DFT results

N on O's site in amorphous InGaZnO4 of low density (4.75 g/cm³), at an O site originally bonded to Ga at 1.82 Å, In at 2.15 Å, In at 2.16 Å; HSE06 (remark: a learned potential made the glass; not checked against measurements, and a related check on crystals missed; a single hole may be bound too weakly; one site in one model); trap depth Ec − Et (+/0): 1.84 eV; trap depth Ec − Et (0/−): 0.79 eV; trap level Et − Ev (+/0): 0.85 eV; trap level Et − Ev (0/−): 1.90 eV